Simulation summary

| crystal | symmetry | case | functional | remark | result |
|---|---|---|---|---|---|
| magnesium aluminium oxide spinel | Fd-3m, #227 | point defect Ti_Mg | r²SCAN with HSE06 band edges | this method missed its lab check on levels | zero phonon line (hole capture at charge +1) 3.92 eV; relaxation energy (hole capture at charge +1) 1.37 eV; mean phonon energy (hole capture at charge +1) 85 meV; lower bound on the Huang Rhys factor (hole capture at charge +1) 16.2; classical barrier to nonradiative capture (hole capture at charge +1) 1.18 eV; emission width at 300 K (hole capture at charge +1) 0.83 eV |
| fluorinated (001)-oriented m-HfO2 slab with 7.6 bridge-bonded F atoms per nm² | - | F atom (bonded to Mo; F-Mo 1.80 Å; one of 2 alike) of intact adsorbed MoF6, coverage 0.95 per nm² | PBEsol ΔSCF on r²SCAN+rVV10 geometries | not checked against measurements; one of several forms of this termination; the surface is metastable, as it has a lower form; partly dissociated, with a bond stretched by over 18%; at best metastable, as a reacted form is lower; less sure, as electrons probably drifted into a level that the hole pulls down | core-level F 1s binding-energy shift (relative to F bonded to Mo in gaseous MoF6) -1.26 eV |
| ceria (CeO2) | Fm-3m | Cu on Ce's site | r²SCAN | the spin is unsure | unpaired electrons (charge +5) 2; unpaired electrons (charge +3) 0.0; unpaired electrons (charge +2) 1; unpaired electrons (charge -1) 0.0 |
| GaN(10-10) whose top Ga and N atoms carry one OH and one H respectively, after Cl has displaced 6.1 OH per nm² | - | 0.99 nm² cell | HSE06//r²SCAN+rVV10 | - | shift of the vacuum level from the unmodified surface (against the potential deep in the slab) 1.25 eV |
| alpha-aluminum(III) oxide | R-3c, #167 | (Ca_Al–Zn_Al) defect complex, in its lowest form at each charge | HSE06 | not checked against measurements | change in formation energy at a hydrostatic volume change of -1.5% (charge 0) 446 meV; change in formation energy at a hydrostatic volume change of +1.5% (charge 0) -448 meV; change in formation energy at -2% biaxial strain in the (001) plane (charge 0) 959 meV; change in formation energy at +2% biaxial strain in the (001) plane (charge 0) -996 meV; change in formation energy at -1% strain under uniaxial stress along [100] in the most favourable orientation (charge 0) 120 meV; change in formation energy at +1% strain under uniaxial stress along [100] in the most favourable orientation (charge 0) -250 meV |
| monoclinic Hf0.5Zr0.5O2 of space group P21/c doped with Ta at a 12.5% cation-site fraction and N at a 6.25% anion-site fraction | - | stress-free, one quasi-random Hf14Zr14Ta4O60N4 cell | PBEsol | not checked against measurements | energy relative to the polar Pca21 phase -68.6 meV per formula unit |
| tetragonal barium metatitanate | P4mm, #99 | point defect Ag_Ti, with the pure elements as reservoirs | HSE06 | the perfect host is probably unstable at 0 K; a hybrid suits this metal reservoir poorly; not checked against measurements | formation energy with Fermi level in mid gap 10.22 eV; most stable charge with Fermi level in mid gap -3 e; formation energy with Fermi level at valence band top (charge +1) 11.85 eV; formation energy with Fermi level at valence band top (charge 0) 12.24 eV; formation energy with Fermi level at valence band top (charge -1) 12.68 eV; formation energy with Fermi level at valence band top (charge -2) 13.65 eV |
| hafnium(IV) silicate | I41/amd, #141 | (Al_Si–V_O) defect complex, charge 0, spin 1/2, about Cs symmetry, nucleus: Al with 3 O at 1.72 Å, part of the defect and with the most spin | r²SCAN on HSE06 geometries | the isotropic part lacks core polarization | isotropic ²⁷Al hyperfine coupling a 334 MHz; axial ²⁷Al hyperfine coupling b (A∥ = a + 2b) 26.5 MHz |
| extra O atom at an interstitial site near the amorphous Hf0.5Zr0.5O2/amorphous SiO2 interface | - | 5.8 Å into the amorphous Hf0.5Zr0.5O2 from interface 2, bonded to 2 O at charge +2, bonded to 1 Hf + 2 Zr at charge -2 | HISS | one site in one model; its depth differs with its charge; the same calculation in HSE06 missed its lab check | effective correlation energy U (charge +1) -0.60 eV; effective correlation energy U (charge 0) 1.76 eV |
| monoclinic (P21/c) HfO2 with Ba on 6.25% of the cation sites and W on 6.25% of the cation sites | - | stress-free, one quasi-random Hf28Ba2W2O64 cell | HSE06 on r²SCAN+rVV10 geometries | not checked against measurements | highest filled level relative to the polar Pca21 phase's (aligned at the anions) -0.03 eV; lowest empty level relative to the polar Pca21 phase's (aligned at the anions) 0.17 eV |
| near-interface Si vacancy, SiO2 on relaxed (001) Si0.25Ge0.75 | - | 0.2 Å into the amorphous SiO2 from interface 1, at a site bonded to 2 O + 2 Si | HSE06 | one site in one model; the defect moves or rebonds away from this site; this method missed its lab check | isotropic Si-29 hyperfine coupling of the atom with the most spin (charge state -1) -275.4 MHz |
| amorphous SiO2 with 4.1 OH per nm² | - | loss peak (mostly the symmetric C-H stretch of CH3 bonded to N) in the infrared difference spectrum (after less before, reacting groups only, field normal to the surface, 20 cm-1 line width) of the step (O)2Hf(NEtMe)2* + H2O → (O)2Hf(NEtMe)(OH)* + HNEtMe (earlier: Hf(NEtMe)4 binds at O-H and loses NEtMe as HNEtMe, then the grafted group loses NEtMe as HNEtMe to another O-H), 1.5 nm² cell | r²SCAN+rVV10 | not checked against measurements; one small patch, and a learned potential made the glass; the product may have lower forms | infrared intensity lost (per cell, as that of one line of the same height) 130 km/mol |
| Cu_Ga near the a-SiO2/a-InGaZnO4 interface | - | 2.8 Å into the amorphous InGaZnO4 from interface 1 | TASK | one site in one model; shallow levels aren't counted; includes a wider rearrangement of the stack | stable charge with the Fermi level at the VBM of amorphous InGaZnO4 2 e; stable charge with the Fermi level at the CBM of amorphous InGaZnO4 -2 e |
| gaseous GeCl3(NH2) | - | name: aminotrichlorogermane | binary-encounter-Bethe (BEB) theory on G0W0 levels//ωB97X-D3(BJ) | not checked against measurements | total electron-impact ionization cross section at 100 eV 14.9 Å²; total electron-impact ionization cross section at 200 eV 11.5 Å²; total electron-impact ionization cross section at 500 eV 6.62 Å²; total electron-impact ionization cross section at 1000 eV 3.97 Å² |
| reaction Rh(C2H4)2(acac)(g) + 7/2 N2H4(g) → Rh(s) + 7 HCN(g) + 2 CO(g) + 11 H2(g) | - | acac: acetylacetonate | CCSD(T) with measured sublimation enthalpies | - | reaction enthalpy at 298 K 6.28 eV |
| CH3 adsorbed on the Ru(10-15) surface precovered with 8.9 × 10^14 O atoms/cm² | - | 1.35 nm² cell | rev-vdW-DF2 | the layer rearranges into a higher form than its reference, and a lower one may exist; the search may have missed a lower arrangement of the layer | net Bader charge on the adsorbate -0.15 e; work function change on adsorption -0.28 eV; highest harmonic wavenumber of the adsorbate 3048 cm-1 |
| Si(100)-(2×1), with one OH and one H on each dimer, and every OH on the same side of the row | - | surface O atom (bonded to H, and to Si of the adsorbate; donating an H bond to O; 0.6 Å above the adsorbate-free surface's top heavy atom) beside reacted SiCl2 (turned into Cl2HOSi (with OH from the slab, on Si)), coverage 0.85 per nm² | PBEsol ΔSCF on r²SCAN+rVV10 geometries | its lab check passed, but had no case like this; the surface is metastable, as it has a lower form; other products may be lower | core-level O 1s binding energy (from the vacuum level of the adsorbate-free surface, calibrated to one measured line) 536.46 eV |
| amorphous InGaZnO_x (In/Ga/Zn molar ratio 1/1/4) | - | O atom (bonded to 4 Zn at 1.95 to 2.01 Å), defect-free, quenched sample 5 | LAK on r²SCAN geometries | such values missed their lab check; a learned potential made the glass | quadrupole coupling C_Q of ¹⁷O -1.68 MHz |
| zinc-blende boron monophosphide | F-43m, #216 | point defect C_i, neutral | HSE06 (partly with r²SCAN force constants) + T-matrix and Boltzmann transport | the same calculation in r2SCAN missed its lab check; from a small supercell, whose images affect the defect strongly | threshold defect concentration (lowering the lattice thermal conductivity at 300 K by 10%) 8.6e+17 cm⁻³; threshold defect concentration (lowering the lattice thermal conductivity at 300 K by 50%) 1.8e+19 cm⁻³ |
| divanadium nitride | P-31m, #162 | chromium diffusion by exchange with a vacancy, on V's site, paired with a vacancy of V, rich limits set by the pure elements or spontaneous vacancies, ignoring other compounds | RPBE on r²SCAN geometries | the same calculation in r2SCAN missed its lab check; diffusion in real samples may be far faster | activation energy of diffusion with equilibrium vacancies (V-rich) 4.78 eV; activation energy of diffusion with equilibrium vacancies (N-rich) 3.50 eV |
| Al(C2H5)2Cp adsorbed on Al/Cu-terminated θ-CuAl2(101) | - | - | detailed balance with unit sticking on r²SCAN+rVV10//rev-vdW-DF2 | the same calculation in rev-vdW-DF2 missed its lab check on binding energies | log10 of the desorption rate constant in s⁻¹ (200 °C) 1.7; log10 of the desorption rate constant in s⁻¹ (300 °C) 4.5; log10 of the desorption rate constant in s⁻¹ (400 °C) 6.4 |
| Ta5N6 | P63/mcm | interstitial Co | r²SCAN | not checked against measurements; the ideal crystal is unstable in this method | solution energy (against bulk Co) 2.28 eV |
| ordered Hf0.5Zr0.5O2 | Pc, #7 | (Al_Zr–Y_Hf) defect complex, polar orthorhombic phase, Hf and Zr in alternate (001) planes, charge 0, atom: Y with 8 O at 2.18 to 3.01 Å, part of the defect | PBEsol ΔSCF on r²SCAN geometries | such values missed their lab check, which had only other elements | core-level Y 3d binding-energy shift (relative to Y on Hf's site at charge -1) 0.33 eV |
| zb-BeO:Zn with Zn on 16.7% of cation sites | - | stress-free, one quasi-random Be40Zn8O48 cell | HSE06 on r²SCAN+rVV10 geometries | this method missed its lab check | calculated band gap (counting any defect levels) 6.50 eV |